Computed values

| Compound | Case | Functional | Remark | min. nonbonded d(Ti···N), Ti in adsorbate, N in surface [Å] | Maximum change in Ti–Cl bond length upon adsorption [Å] |
|---|---|---|---|---|---|
| TiCl4 adsorbed on GaN(0001), with NH2 on three in four of the top Ga atoms and NH3 on the rest | coverage 0.95 per nm², intact | r²SCAN+rVV10 | the slab has an unscreened polarization field | 3.73 | 0.007 |